## heavily Ga-doped Si3Ge (P-4m2) with 0.521% substitution on the Si sublattice (1.9×10²⁰ cm⁻³), ordered alloy, periodic neutral dopants, site beside 2 Si and 2 Ge, undoped r2SCAN lattice, site symmetry mm2, no SOC
TASK on r2SCAN geometries results
remark: the same calculation in HSE06 missed its lab check; another form is close in energy, and other methods may prefer it
calculated change in the band gap (undoped host with as many holes in jellium): 0.004 eV
optical effective mass (undoped host with as many holes in jellium): 0.287 m_e
unscreened plasma energy (undoped host with as many holes in jellium): 0.952 eV

## ZnO:V (P63mc, [V] = 1.2×10²¹ cm⁻³, 2.78% of Zn sites), periodically repeated neutral dopants, lattice constants fixed at the undoped r2SCAN values, no SOC
r2SCAN results
remark: the same calculation in HSE06 missed its lab check
calculated change in the band gap (undoped host with as many electrons in jellium): -0.025 eV
rise of the absorption edge (undoped host with as many electrons in jellium): 1.335 eV
optical effective mass (undoped host with as many electrons in jellium): 0.469 m_e
unscreened plasma energy (undoped host with as many electrons in jellium): 1.86 eV

## InGaZnO4 (R3m) with Ta on 11.1% of the Ga sites (1.4×10²¹ cm⁻³), crystal with Ga and Zn in separate layers, periodic array of neutral dopants, at the undoped r2SCAN lattice, site symmetry m, no spin-orbit coupling
r2SCAN results
remark: the same calculation in HSE06 missed its lab check; another form is close in energy, and other methods may prefer it
calculated change in the band gap (undoped host with as many electrons in jellium): -0.001 eV
rise of the absorption edge (undoped host with as many electrons in jellium): 1.893 eV
optical effective mass (undoped host with as many electrons in jellium): 0.633 m_e
unscreened plasma energy (undoped host with as many electrons in jellium): 2.44 eV

## ZnO:Bi (P63mc, [Bi] = 2.6×10²¹ cm⁻³, 6.25% of Zn sites), periodically repeated neutral dopants, lattice constants fixed at the undoped r2SCAN values, no SOC
r2SCAN results
remark: the same calculation in HSE06 missed its lab check
calculated change in the band gap (undoped host with as many electrons in jellium): -0.057 eV
rise of the absorption edge (undoped host with as many electrons in jellium): 1.958 eV
optical effective mass (undoped host with as many electrons in jellium): 0.583 m_e
unscreened plasma energy (undoped host with as many electrons in jellium): 2.50 eV

## diamond-structure Si (Fd-3m) in which Be replaces 1.56% of the atoms (N_Be = 7.7×10²⁰ cm⁻³), periodically repeated neutral dopants, lattice constants fixed at the undoped r2SCAN values, no SOC
TASK on r2SCAN geometries results
remark: the same calculation in HSE06 missed its lab check
calculated change in the band gap (undoped host with as many holes in jellium): 0.034 eV
optical effective mass (undoped host with as many holes in jellium): 0.363 m_e
unscreened plasma energy (undoped host with as many holes in jellium): 2.42 eV

## β-Ga2O3 (C2/m) with P on 1.67% of the Ga sites (6.3×10²⁰ cm⁻³), periodic array of neutral dopants, site beside 4 O, at the undoped r2SCAN lattice, site symmetry m, no spin-orbit coupling
r2SCAN results
remark: the same calculation in HSE06 missed its lab check
calculated change in the band gap (undoped host with as many electrons in jellium): -0.016 eV
rise of the absorption edge (undoped host with as many electrons in jellium): 1.210 eV
optical effective mass (undoped host with as many electrons in jellium): 0.456 m_e
unscreened plasma energy (undoped host with as many electrons in jellium): 1.96 eV

## tin-doped GaSb (F-43m) with a dopant concentration of 5.5×10²⁰ atoms/cm³ (3.12% of the antimony replaced), periodic doping, neutral charge state, lattice vectors held at pristine r2SCAN+rVV10 values, SOC off
LAK on r2SCAN geometries results
remark: the same calculation in HSE06 missed its lab check
calculated change in the band gap (undoped host with as many holes in jellium): -0.005 eV
rise of the absorption edge (undoped host with as many holes in jellium): 0.466 eV
optical effective mass (undoped host with as many holes in jellium): 0.326 m_e
unscreened plasma energy (undoped host with as many holes in jellium): 1.52 eV

## beryllium-doped SiGe (F-43m) with a dopant concentration of 7.3×10²⁰ atoms/cm³ (3.12% of the germanium replaced), ordered-alloy model without spin-orbit coupling, periodic arrangement of neutral dopant atoms, undoped bulk r2SCAN cell dimensions
r2SCAN results
remark: the same calculation in HSE06 missed its lab check
calculated change in the band gap (undoped host with as many holes in jellium): 0.032 eV
optical effective mass (undoped host with as many holes in jellium): 0.349 m_e
unscreened plasma energy (undoped host with as many holes in jellium): 2.41 eV

## AlAs:Si (F-43m, [Si] = 1.4×10²¹ cm⁻³, 6.25% of the Al sublattice), periodically repeated neutral dopants, lattice constants fixed at the undoped r2SCAN values, no SOC
HSE06 on r2SCAN geometries results
remark: this method missed its lab check
calculated change in the band gap (undoped host with as many electrons in jellium): -0.069 eV
optical effective mass (undoped host with as many electrons in jellium): 0.417 m_e
unscreened plasma energy (undoped host with as many electrons in jellium): 2.13 eV

## heavily S-doped GaAlAs2 (P-4m2) with 3.12% substitution on the As sublattice (6.8×10²⁰ cm⁻³), ordered-alloy model without spin-orbit coupling, periodic arrangement of neutral dopant atoms, undoped bulk r2SCAN cell dimensions
r2SCAN results
remark: the same calculation in HSE06 missed its lab check
calculated change in the band gap (undoped host with as many electrons in jellium): -0.003 eV

## Cl-doped rutile GeO2 (P42/mnm) with 3.12% of the O sites substituted (2.2×10²¹ cm⁻³), periodically repeated neutral dopants, lattice constants fixed at the undoped r2SCAN values, no SOC
LAK on r2SCAN geometries results
remark: the same calculation in HSE06 missed its lab check
calculated change in the band gap (undoped host with as many electrons in jellium): 0.006 eV
rise of the absorption edge (undoped host with as many electrons in jellium): 1.858 eV
optical effective mass (undoped host with as many electrons in jellium): 0.551 m_e
unscreened plasma energy (undoped host with as many electrons in jellium): 2.37 eV

## InGaZnO4 (space group R3m) doped with 1.4×10²¹ cm⁻³ Lu on 11.1% of the Zn sites, layered Ga/Zn ordering, periodically repeated neutral impurities, r2SCAN lattice of the pure host crystal, spin-orbit coupling not included
r2SCAN results
remark: the same calculation in HSE06 missed its lab check
calculated change in the band gap (undoped host with as many electrons in jellium): -0.002 eV
rise of the absorption edge (undoped host with as many electrons in jellium): 1.355 eV
optical effective mass (undoped host with as many electrons in jellium): 0.465 m_e
unscreened plasma energy (undoped host with as many electrons in jellium): 2.01 eV

## ZnO (P63mc) with Lu on 1.39% of the Zn sites (5.9×10²⁰ cm⁻³), periodic array of neutral dopants, at the undoped r2SCAN lattice, no spin-orbit coupling
r2SCAN results
remark: the same calculation in HSE06 missed its lab check
calculated change in the band gap (undoped host with as many electrons in jellium): -0.012 eV
rise of the absorption edge (undoped host with as many electrons in jellium): 0.947 eV
optical effective mass (undoped host with as many electrons in jellium): 0.395 m_e
unscreened plasma energy (undoped host with as many electrons in jellium): 1.43 eV

## SiGe (F-43m) with Be on 6.25% of the Ge sites (1.5×10²¹ cm⁻³), ordered alloy, periodic array of neutral dopants, at the undoped r2SCAN lattice, no spin-orbit coupling
TASK on r2SCAN geometries results
remark: the same calculation in HSE06 missed its lab check
calculated change in the band gap (undoped host with as many holes in jellium): 0.070 eV
optical effective mass (undoped host with as many holes in jellium): 0.367 m_e
unscreened plasma energy (undoped host with as many holes in jellium): 3.32 eV

## γ-InSe (R3m) with Si on 6.25% of the In sites (1.1×10²¹ cm⁻³), bulk layered crystal, periodic array of neutral dopants, site beside 3 Se and 1 In (in its layer's upper half, along z), at the undoped r2SCAN+rVV10 lattice, site symmetry 3m, no spin-orbit coupling
HSE06 on r2SCAN+rVV10 geometries results
remark: this method missed its lab check; another form is close in energy, and other methods may prefer it
calculated change in the band gap (undoped host with as many electrons in jellium): -0.038 eV

## BP:S (F-43m, [S] = 2.7×10²¹ cm⁻³, 6.25% of the P sublattice), periodically repeated neutral dopants, lattice constants fixed at the undoped r2SCAN values, no SOC
LAK on r2SCAN geometries results
remark: the same calculation in HSE06 missed its lab check
calculated change in the band gap (undoped host with as many electrons in jellium): -0.022 eV
optical effective mass (undoped host with as many electrons in jellium): 0.451 m_e
unscreened plasma energy (undoped host with as many electrons in jellium): 2.86 eV